DD-PBE0 on HSE06 geometries predicts that a Zr–H defect pair (Zr_Hf–H_i) in monoclinic hafnium dioxide (charge 0, spin 1/2, about C1 symmetry, nucleus: Zr with 7 O at 2.14 to 2.25 Å and 1 H at 2.34 Å, part of the defect and with the most spin) (remark: this charge is never the stable one) has a ∫(ρ↑ − ρ↓) dV over the atom's Voronoi cell of 0.471 electrons.
PBEsol on HSE06 geometries gives a Zn–Cr defect pair (Zn_Si–Cr_i) in silicon (Si) (charge -1, spin 5/2, about C3v symmetry, nucleus: Si with 4 Si at 2.36 to 2.41 Å and 1 Cr at 2.77 Å, 2.77 Å from the atom with the most spin, mean of 3 alike) a ∫(ρ↑ − ρ↓) dV over the atom's Voronoi cell of 0.065 electrons.
DD-PBE0 on HSE06 geometries predicts that a F–Zn defect pair (F_O–Zn_Ga) in β-gallia (charge +1, spin 1/2, on the Ga site with 4 O at a mean 1.84 Å and the O site with 3 Ga at a mean 1.91 Å, about C1 symmetry, nucleus: Zn with 3 O at 1.86 to 1.96 Å and 1 F at 2.02 Å, part of the defect, 1.96 Å from the atom with the most spin) has a ∫(ρ↑ − ρ↓) dV over the atom's Voronoi cell of 0.002 electrons.
DD-PBE0 on HSE06 geometries gives Se incorporated on the N sublattice in aluminum nitride (AlN) (charge 0, spin 1/2, about Cs symmetry, nucleus: Al with 3 N at 1.88 to 1.89 Å, 1 Se at 2.36 Å and 2 Al at 2.62 to 2.64 Å, with the most spin) a ∫(ρ↑ − ρ↓) dV over the atom's Voronoi cell of 0.290 electrons.
HSE06 hybrid DFT gives Au at a substitutional site in germanium (Ge) (at the measured lattice, charge -2, spin 1/2, about Cs symmetry, nucleus: Au with 4 Ge at 2.42 to 2.45 Å, part of the defect, 2.45 Å from the atom with the most spin) (remark: sensitive to the k-mesh) a ∫(ρ↑ − ρ↓) dV over the atom's Voronoi cell of 0.175 electrons, a local s-channel spin population (PAW-sphere projection) of -0.001 electrons, a p-projected spin magnetization within the atom's PAW sphere of 0.062 electrons and a Nd↑ − Nd↓ in the atom's PAW sphere of 0.059 electrons.
r2SCAN on HSE06 geometries gives Sn on Ga's site next to a vacancy of Ga in zinc-blende GaAs [F-43m] (charge 0, spin 1, about Cs symmetry, nucleus: Ga with 4 As at 2.44 to 2.47 Å, 4.58 Å from the atom with the most spin, mean of 2 alike) (remark: probably depends on the cell's size) a ∫(ρ↑ − ρ↓) dV over the atom's Voronoi cell of 0.007 electrons.
HSE06 hybrid DFT gives a F–vacancy defect pair (F_O–V_Si) in zircon-type ZrSiO4 (charge 0, spin 1/2, about Cs symmetry, nucleus: Si with 4 O at 1.62 to 1.64 Å, 4.33 Å from the atom with the most spin, mean of 2 alike) a ∫(ρ↑ − ρ↓) dV over the atom's Voronoi cell of 0.000 electrons.
PBEsol on HSE06 geometries gives a F–La defect pair (F_O–La_Hf) in hafnium orthosilicate (HfSiO4) [I4_1/amd, #141] (charge -1, spin 1/2, about Cs symmetry, nucleus: F with 1 Si at 1.85 Å, 1 Hf at 2.37 Å and 1 La at 2.42 Å, part of the defect, 1.85 Å from the atom with the most spin) (remark: this charge is never the stable one) a ∫(ρ↑ − ρ↓) dV over the atom's Voronoi cell of 0.000 electrons.
r2SCAN on HSE06 geometries predicts that a Ti–O defect pair (Ti_Si–O_i) in 4H-silicon carbide (4H polytype, charge +1, spin 1/2, on the quasi-cubic site of Si, about Cs symmetry, nucleus: C with 3 Si at 1.86 to 1.89 Å and 1 Ti at 2.01 Å, 3.03 Å from the atom with the most spin) has a ∫(ρ↑ − ρ↓) dV over the atom's Voronoi cell of 0.031 electrons.
PBEsol on HSE06 geometries predicts that a Hf–N defect pair (Hf_Y–N_O) in cubic yttrium(III) oxide (charge +1, spin 1/2, on the Y site with 6 O at a mean 2.28 Å, about C1 symmetry, nucleus: Y with 5 O at 2.24 to 2.33 Å and 1 N at 2.40 Å, 2.4 Å from the atom with the most spin) has a ∫(ρ↑ − ρ↓) dV over the atom's Voronoi cell of -0.003 electrons.
r2SCAN on HSE06 geometries gives Y incorporated on the Ge sublattice in rutile germanium oxide (charge +1, spin 1, about C2v symmetry, nucleus: Y with 8 O at 2.04 to 2.85 Å, part of the defect, 2.32 Å from the atom with the most spin) a ∫(ρ↑ − ρ↓) dV over the atom's Voronoi cell of -0.010 electrons.
PBEsol on HSE06 geometries predicts that a Hf–S defect pair (Hf_Si–S_O) in α-quartz silicon dioxide [P3_221, #154] (charge +1, spin 1/2, about C1 symmetry, nucleus: Hf with 5 O at 1.89 to 2.54 Å and 1 S at 2.74 Å, part of the defect, 2.74 Å from the atom with the most spin) has a ∫(ρ↑ − ρ↓) dV over the atom's Voronoi cell of -0.009 electrons.
DD-PBE0 on HSE06 geometries predicts that Y on Zr's site next to a vacancy of O in monoclinic ZrO2 [P21/c] (charge 0, spin 1/2, on the O site with 3 Zr at a mean 2.09 Å, about C1 symmetry, nucleus: Zr with 7 O at 2.06 to 2.27 Å, 3.4 Å from the atom with the most spin) has a ∫(ρ↑ − ρ↓) dV over the atom's Voronoi cell of 0.006 electrons.
DD-PBE0 on HSE06 geometries gives Mo incorporated on the Ti sublattice in tetragonal strontium titanium oxide (charge +1, spin 1/2, about C1 symmetry, nucleus: Ti with 6 O at 1.89 to 2.02 Å, 3.92 Å from the atom with the most spin) (remark: some of the distortion may be the host's own) a ∫(ρ↑ − ρ↓) dV over the atom's Voronoi cell of 0.030 electrons.
HSE06 hybrid DFT predicts that a Sc–W defect pair (Sc_Hf–W_Hf) in HZO (HfZrO4) [Pc, #7] (polar orthorhombic phase, Hf and Zr in alternate (001) planes, charge 0, spin 1/2, about C1 symmetry, nucleus: Sc with 7 O at 2.06 to 2.49 Å, part of the defect, 3.57 Å from the atom with the most spin) has a ∫(ρ↑ − ρ↓) dV over the atom's Voronoi cell of 0.001 electrons and a Nd↑ − Nd↓ in the atom's PAW sphere of 0.001 electrons.
HSE06 hybrid DFT gives a La–Cu defect pair (La_Al–Cu_i) in alpha-aluminium oxide [R-3c, #167] (charge 0, spin 1/2, about C1 symmetry, nucleus: Cu with 3 O at 1.95 to 2.00 Å and 1 Al at 2.17 Å, part of the defect and with the most spin) (remark: this charge is never the stable one) a ∫(ρ↑ − ρ↓) dV over the atom's Voronoi cell of 0.276 electrons, a local s-channel spin population (PAW-sphere projection) of 0.109 electrons, a p-projected spin magnetization within the atom's PAW sphere of 0.036 electrons and a Nd↑ − Nd↓ in the atom's PAW sphere of 0.004 electrons.